Simulation summary

Q: What does r2SCAN meta-GGA give for A15 Nb3Te?
A: The average volume per atom is 18 A^3/atom.

Q: What does r2SCAN meta-GGA give for Y3ScO (Pm-3m)?
A: The average volume per atom is 23 A^3/atom.

Task: estimate the r2SCAN meta-GGA result for Li2NiSn2 (I41/amd).
Answer: average volume per atom 18 A^3/atom

Task: estimate the r2SCAN meta-GGA result for SrS3 (Pmma).
Answer: average volume per atom 24 A^3/atom

Q: What does r2SCAN meta-GGA give for MgCN2 (R-3m)?
A: The average volume per atom is 11 A^3/atom.